| Formula | Symmetry | Case | Method | Remark | Result |
|---|---|---|---|---|---|
| Ta2SiC | P4/mmm | - | DFT-LDA | doubtful: it includes the strain energy of another functional's geometry | energy of mixing ΔE_mix (reference states: TaC and TaSi, both in space group Fm-3m) 466.0 meV per atom |
| As3SbSe3Te3 | P1 | Sn replacing As (SnAs) (next to 3 Se and 3 Te), sublattice concentration 1/9 | DFT (PBEsol) | - | unit-cell edge length a 3.967 angstrom; cell length b 6.908 angstrom; lattice parameter c 9.839 angstrom; ⟨d⟩ from the doped site to its 6 NNs 2.972 angstrom; per-atom volume change ΔV/V_0 0.340 % |
| Rb2CaH4 | - | thin (001)-oriented layer, ≈15-Å-thick layer | rev-vdW-DF2 | - | computed energy gap 2.97 eV |
| InAlPAs (11-20) surface | R3m | 4.1-Å-thick slab | r2SCAN+rVV10 | doubtful: it includes the strain energy of another functional's geometry | surface energy σ 0.67 J/m2 |